Calculated properties

compound & system & functional & remark & greatest depth of the Xe (below the host's highest atom, negative above it) [Å] & closest approach of the projectile to any Cu atom [Å] & greatest recoil energy of any of the slab's Cu atoms [eV] \\
\hline
bare Cu(111) & one impact of a neutral 25 eV Xe atom, incident along the normal, aimed at a point 0.1 Å from the highest Cu atom, on a line that passes 0.10 Å from Cu at the top and 1.36 Å from Cu 2.1 Å below the top, slab at 0 K & r2SCAN molecular dynamics & one trajectory, not a mean & -0.64 & 1.72 & 14.18 \\